Computed values

BaAu2InS4 [I222]; r2SCAN+rVV10; density of states at the Fermi level with spin-orbit coupling: 0.33 per eV per atom
ordered VW$_{0.75}$Mo$_{0.25}$ [Pmmm, No. 47]; r²SCAN; density of states at the Fermi level with spin-orbit coupling: 0.77 per eV per atom
Nb-W-Mo compound Nb$_2$WMo$_8$ [C2/m, No. 12]; r²SCAN; density of states at the Fermi level with spin-orbit coupling: 0.48 per eV per atom
Os$_6$Ba$_4$O$_{18}$Cl [I23, No. 197]; r²SCAN; density of states at the Fermi level with spin-orbit coupling: 0.17 per eV per atom
Pd-Pt-Cu compound Pd$_4$Pt$_3$Cu$_2$ [C2/m, No. 12]; r²SCAN; density of states at the Fermi level with spin-orbit coupling: 1.25 per eV per atom
Rh-Pt-Au compound RhPtAu$_2$ [P4mm, No. 99]; r²SCAN; density of states at the Fermi level with spin-orbit coupling: 0.65 per eV per atom
Ca-Ir-Al compound CaIr$_2$Al$_2$ [P4/mbm, No. 127]; r²SCAN; density of states at the Fermi level with spin-orbit coupling: 0.29 per eV per atom; E$_{coh}$ (SOC): 5.21 eV/atom
AcPtP (actinium platinum phosphide) [P6$_3$/mmc, No. 194]; r²SCAN; density of states at the Fermi level with spin-orbit coupling: 0.23 per eV per atom
Zr-Pt-Cu compound ZrPt$_5$Cu$_2$ [I4/mmm, No. 139]; r²SCAN; density of states at the Fermi level with spin-orbit coupling: 0.40 per eV per atom; E$_{coh}$ (SOC): 5.50 eV/atom
Y$_2$PtGe$_6$ (yttrium platinum germanide) [Amm2, No. 38]; r²SCAN; density of states at the Fermi level with spin-orbit coupling: 0.23 per eV per atom
La-Pt-Ag-Al compound LaPtAgAl$_2$ [P4/nmm, No. 129]; r²SCAN; density of states at the Fermi level with spin-orbit coupling: 0.62 per eV per atom
La-Ru-Sn compound La$_2$Ru$_2$Sn [C2/c, No. 15]; r²SCAN; density of states at the Fermi level with spin-orbit coupling: 0.34 per eV per atom